{"formula": "Ba2EuReO6", "sg": "Fm-3m", "case": "(110) surface, 6.0 Å film", "xc": "hybrid DFT (HSE06)", "remark": "not the ground state", "largest spin moment on one atom [μB]": 6.655}